DFT results

We ran r2SCAN on a (110)-oriented Pd₄Te surface [P4̄2₁c] (slab thickness = 7.6 Å) and found that its work function is 4.48 eV. We ran HSE06 on a film, in (0001) orientation, of Rh₂Sc₃ (≈11-Å-thick layer) and found that its work function is 2.84 eV. We ran r2SCAN on the point defect Nb_Ta in M'-gadolinium tantalate (1/4 substitution) (remark: doubtful: it includes the strain energy of another functional's geometry) and found that its substitutional energy is 0.49 eV. We ran vdW-DF3-opt1 on Cu₅Rh [P4/mmm] and found that its electronic density of states near the Fermi level (within about 0.2 eV) is 0.676 states/eV per atom.